Simulation summary

Within DFT-r2SCAN, Ge (Fd-3m) substitutionally doped with 1.4×10²¹ cm⁻³ Be (3.12 at.%) (periodic array of neutral dopants, at the undoped r2SCAN lattice, site symmetry -43m) (remark: not checked against measurements) is found to have an average distance from Be to its nearest neighbors of 2.272 Å, a displacement of the Be atom from its ideal lattice site of 0.00 Å and a mean NN distance d_NN of the replaced atom (undoped host) of 2.458 Å.
Within DFT-r2SCAN, InAlP2 (P-4m2) with Be on 3.12% of the In sites (3.4×10²⁰ cm⁻³) (ordered alloy, periodic array of neutral dopants, at the undoped r2SCAN lattice, site symmetry -42m) (remark: not checked against measurements) is found to have an average distance from Be to its nearest neighbors of 2.263 Å, a displacement of the Be atom from its ideal lattice site of 0.00 Å and a mean NN distance d_NN of the replaced atom (undoped host) of 2.538 Å.